{"compound": "Si4O5N2/Si(001)", "system": "O atom (bonded to 2 Si at 1.62 to 1.65 Å with an angle of 166°; 3.3 Å from the defect's centre; 0.6 Å into the amorphous Si4O5N2 from the interface) at a Si dangling bond (backed by three Si, a centre of the Pb family) with added F (charge 0; 0.9 Å into the Si from the interface) in a stack", "method": "hybrid DFT (HSE06)", "remark": "one small model of the interface", "intrinsic-atomic-orbital (IAO) charge of O (ground state) [e]": -0.89}
{"compound": "HfO2/SiO2 on Si(110)", "system": "O atom (bonded to 2 Si at 1.62 to 1.64 Å with an angle of 140°; 3.3 Å from the defect's centre; 0.6 Å into the amorphous SiO2 from the Si/SiO2 interface at the channel's lower face) at a Si dangling bond (backed by three Si, a centre of the Pb family) (charge +1; 1.2 Å into the Si from the Si/SiO2 interface at the channel's lower face) in a stack", "method": "hybrid DFT (HSE06)", "remark": "one small model of the interface", "intrinsic-atomic-orbital (IAO) charge of O (ground state) [e]": -0.89}
{"compound": "SiO2/Si(001)", "system": "O atom (bonded to 1 B at 1.37 Å and 1 Si at 1.61 Å with an angle of 129°; bonded to the added B; 4.2 Å into the amorphous SiO2 from the interface) at a Si dangling bond (backed by three O) with B in place of the Si (charge 0; 3.3 Å into the amorphous SiO2 from the interface) in a stack", "method": "hybrid DFT (HSE06)", "remark": "one small model of the interface", "intrinsic-atomic-orbital (IAO) charge of O (ground state) [e]": -0.72}
{"compound": "HfO2/Ga-terminated GaAs(001)", "system": "O atom (bonded to 2 Ga at 1.85 to 1.86 Å and 1 Hf at 2.12 Å; 0.1 Å into the GaAs from the interface) in a stack", "method": "hybrid DFT (HSE06)", "remark": "one small model of the interface", "intrinsic-atomic-orbital (IAO) charge of O (ground state) [e]": -0.78}
{"compound": "Hf0.5Zr0.5O2 (orthorhombic, (100) orientation) on SiO2 (amorphous)", "system": "O atom (bonded to 2 Si at 1.60 to 1.63 Å with an angle of 139°; 2.0 Å into the amorphous SiO2 from the interface) in a stack", "method": "hybrid DFT (HSE06)", "remark": "one small model of the interface; the alloy is an ordered stand-in", "intrinsic-atomic-orbital (IAO) charge of O (ground state) [e]": -0.93}
{"compound": "film of ZrO2 on SiO2-covered Si(001)", "system": "O atom (bonded to 3 Zr at 1.95 to 2.26 Å; 0.1 Å into the amorphous SiO2 from the SiO2/ZrO2 interface nearest the channel's lower face) in a stack", "method": "hybrid DFT (HSE06)", "remark": "one small model of the interface", "intrinsic-atomic-orbital (IAO) charge of O (ground state) [e]": -0.73}
{"compound": "layer of (001)-oriented m-HfO2 with an amorphous SiO2 underlayer", "system": "O atom (bonded to 2 Si at 1.61 to 1.62 Å with an angle of 129°; 4.8 Å from the defect's centre; 6.1 Å into the amorphous SiO2 from the interface) at interstitial H (charge -1; 5.2 Å into the amorphous SiO2 from the interface) in a stack", "method": "hybrid DFT (HSE06)", "remark": "one small model of the interface", "intrinsic-atomic-orbital (IAO) charge of O (ground state) [e]": -0.93}
{"compound": "a-Al2O3 on a-InGa3Zn2O8", "system": "O atom (bonded to 1 Al at 1.75 Å, 1 Ga at 1.85 Å and 1 Zn at 1.97 Å; 3.9 Å from the defect's centre; 0.2 Å into the amorphous InGa3Zn2O8 from the interface) at an O vacancy with added 2 H (charge +2; 0.9 Å into the amorphous InGa3Zn2O8 from the interface) in a stack", "method": "hybrid DFT (HSE06)", "remark": "one small model of the interface; includes a wider rearrangement of the stack", "intrinsic-atomic-orbital (IAO) charge of O (ground state) [e]": -0.96}